Computed values

| compound | symmetry | theory | result |
|---|---|---|---|
| CaMgGa | Pmmn | r²SCAN | shear modulus G 25.4 GPa; E-modulus 63.1 GPa; Poisson's ratio (μ) 0.24; ρ_calc 3.02 g/cm³; bulk modulus under hydrostatic loading 40.3 GPa; universal anisotropy index (5G_V/G_R + K_V/K_R − 6) 1.9 |
| triclinic Y2MoO3(SeO3)3 | P-1, triclinic | r²SCAN shifted to the HSE06 gap | refractive index extrapolated to infinite wavelength 2.04; electronic dielectric constant 4.17; real refractive index (589 nm) 2.09; optical birefringence (λ → ∞) 0.151; Δn(589 nm) 0.178; V_d 27 |
| CaMn2C2 | Fddd | r²SCAN | bulk elastic modulus 123 GPa |
| orthorhombic Li6CdTl5 | Immm, orthorhombic | r²SCAN | absorptive part of the interband relative permittivity at 0.5 eV 80; absorptive part of the interband relative permittivity at 0.75 eV 46; absorptive part of the interband relative permittivity at 1 eV 46; absorptive part of the interband relative permittivity at 1.25 eV 32; absorptive part of the interband relative permittivity at 1.5 eV 17; absorptive part of the interband relative permittivity at 2 eV 6.4 |
| tetragonal FeNi12Sn3 | P4/mmm, tetragonal | r²SCAN | main component V_zz of the EFG tensor at Fe 0.75 ×10²¹ V/m²; asymmetry parameter of the electric field gradient at Fe 0.00 |
| antifluorite Mg2Sn | Fm-3m | r²SCAN | average Mg Bader charge 1.52 e; average Sn Bader charge -3.03 e |
| monoclinic YbBrCl2 | C2/m, monoclinic | r²SCAN+rVV10 | electron band mass 16.00 m_0 |
| rhombohedral Y3BiO6 | R-3, rhombohedral | HSE06 | calculated band-gap energy 3.84 eV |
| triclinic ordered TiTa0.5Nb1.5 | P-1, triclinic | r²SCAN | worst-axis ρ_0λ 10.3 ×10⁻¹⁶ Ω m² |
| monoclinic BaCdGaF7 | C2/c, monoclinic | r²SCAN | average Ba Bader charge 1.77 e; average Cd Bader charge 1.53 e; average Ga Bader charge 2.19 e; average F Bader charge -0.78 e |
| monoclinic BaPt5Si12 | C2/m, monoclinic | r²SCAN | calculated band-gap energy 0.00 eV |
| monoclinic TlMgTiCl6 | Cc, monoclinic | r²SCAN+U+rVV10 | density of states effective mass for electrons 4.6 m_0; conduction-band effective DOS at 300 K 2.4e+20 cm^-3; energy of the next same-spin conduction band above the lowest conduction band 0.00 eV; energy offset to the CBM of the other spin channel 0.62 eV; hole effective mass 12 m_0; valence-band density-of-states effective mass 7.0 m_0 |